{"formula": "HfSiO4", "sg": "I41/amd", "case": "Al on Si's site next to Al on Si's site, charge 0, C1 symmetry", "xc": "PBEsol at r2SCAN's lattice", "mean Al–O distance (defect Al to 3 O neighbours) [Å]": 1.710, "bond length r(O–O) in the defect center [Å]": 1.473}
{"formula": "cubic Y2O3", "sg": "Ia-3", "case": "Al on Y's site next to F on O's site, charge -1, C1 symmetry", "xc": "HSE06 at r2SCAN's lattice", "remark": "the structure may be metastable in r2SCAN", "mean Al–O distance (defect Al to 3 O neighbours) [Å]": 1.841, "mean F–Y distance (defect F to 2 Y neighbours) [Å]": 2.270}